When Cu3Ti-type Cu3Sn is calculated with r²SCAN, the N(E_F) with SOC is 0.26 per eV per atom.
When intermetallic Ir3ZnGa2 in P4/mmm is calculated with r²SCAN, the N(E_F) with SOC is 0.18 per eV per atom.
When intermetallic La2ZnSn2 in C2/m is calculated with r²SCAN, the N(E_F) with SOC is 0.19 per eV per atom.
We ran r²SCAN on intermetallic Hf4Co2In4Sn in P2/m and found that its N(E_F) with SOC is 0.37 per eV per atom.
When intermetallic HfNiZnAl in F-43m is calculated with r²SCAN, the N(E_F) with SOC is 0.34 per eV per atom and the cohesive energy per atom with spin-orbit coupling (SOC) is 4.35 eV atom⁻¹.
We ran r2SCAN+rVV10 on La3IrNSe in P21/m and found that its N(E_F) with SOC is 0.47 per eV per atom.
When intermetallic CaLaBi6 in P4/mmm is calculated with r2SCAN+rVV10, the N(E_F) with SOC is 0.60 per eV per atom.
We ran r²SCAN on intermetallic YTaFe in P4/nmm and found that its N(E_F) with SOC is 0.77 per eV per atom and its cohesive energy per atom with spin-orbit coupling (SOC) is 5.29 eV atom⁻¹.
When intermetallic Co5Pt4 in I4/mmm is calculated with r²SCAN, the N(E_F) with SOC is 0.80 per eV per atom and the cohesive energy per atom with spin-orbit coupling (SOC) is 4.96 eV atom⁻¹.
We ran r²SCAN on Ni3Sb2Se2 in C2/m and found that its N(E_F) with SOC is 0.60 per eV per atom.
We ran r²SCAN on intermetallic Ni2RhSn4 in R-3m and found that its N(E_F) with SOC is 0.37 per eV per atom.
We ran r²SCAN on Pd5Au in Cmmm and found that its N(E_F) with SOC is 1.49 per eV per atom.
When Co5NiPt4 in Pmmm is calculated with r²SCAN, the N(E_F) with SOC is 0.67 per eV per atom and the cohesive energy per atom with spin-orbit coupling (SOC) is 4.92 eV atom⁻¹.
We ran r²SCAN on manganese cobalt gold nitride (MnCo2AuN) in P4/mmm and found that its N(E_F) with SOC is 0.48 per eV per atom.
When zirconium bismuth sulfide (Zr2BiS) in R3m is calculated with r²SCAN, the N(E_F) with SOC is 0.60 per eV per atom.
When intermetallic Hf5FeRu4 in P4/mmm is calculated with r²SCAN, the N(E_F) with SOC is 0.23 per eV per atom and the cohesive energy per atom with spin-orbit coupling (SOC) is 6.64 eV atom⁻¹.
When intermetallic LaPt2CuGa2 in Cmmm is calculated with r²SCAN, the N(E_F) with SOC is 0.50 per eV per atom.
We ran r²SCAN on Ir2AuZn4 in Cmmm and found that its N(E_F) with SOC is 0.28 per eV per atom.
When intermetallic Cr2Pd9Bi in P4/mmm is calculated with r²SCAN, the N(E_F) with SOC is 0.98 per eV per atom.
We ran r2SCAN+rVV10 on Sr2YTe3 in C2/m and found that its N(E_F) with SOC is 0.38 per eV per atom.
When intermetallic ScPdPtIn in F-43m is calculated with r²SCAN, the N(E_F) with SOC is 0.46 per eV per atom.
We ran r²SCAN on intermetallic Ba2Pd3Sn4Bi in P-4m2 and found that its N(E_F) with SOC is 0.45 per eV per atom.
We ran r²SCAN on CaTaIr2 in P4/mmm and found that its N(E_F) with SOC is 0.53 per eV per atom and its cohesive energy per atom with spin-orbit coupling (SOC) is 6.15 eV atom⁻¹.
We ran r²SCAN on hafnium zirconium titanium nitride (HfZr2TiN) in P4/mmm and found that its N(E_F) with SOC is 0.56 per eV per atom and its cohesive energy per atom with spin-orbit coupling (SOC) is 6.11 eV atom⁻¹.
We ran r²SCAN on Sc4NiAu3 in P4/mmm and found that its N(E_F) with SOC is 0.63 per eV per atom.
When Mn3Sb(PO4)6 in R3 is calculated with r2SCAN+U, the N(E_F) with SOC is 0.34 per eV per atom.
We ran r²SCAN on ZrCuGeSb in P4/nmm and found that its N(E_F) with SOC is 0.15 per eV per atom.
We ran r²SCAN on intermetallic WRu2Ir in Ama2 and found that its N(E_F) with SOC is 0.63 per eV per atom and its cohesive energy per atom with spin-orbit coupling (SOC) is 6.77 eV atom⁻¹.
We ran r2SCAN+rVV10 on actinium zinc iodide (AcZnI) in P-3m1 and found that its N(E_F) with SOC is 0.18 per eV per atom.
We ran r²SCAN on intermetallic Rh2HfAl in I4/mmm and found that its N(E_F) with SOC is 0.28 per eV per atom and its cohesive energy per atom with spin-orbit coupling (SOC) is 6.13 eV atom⁻¹.
When hafnium iron phosphide (HfFe6P4) in P-6m2 is calculated with r²SCAN, the N(E_F) with SOC is 0.19 per eV per atom and the cohesive energy per atom with spin-orbit coupling (SOC) is 4.80 eV atom⁻¹.
When intermetallic SrAu5Al2 in Immm is calculated with r²SCAN, the N(E_F) with SOC is 0.35 per eV per atom.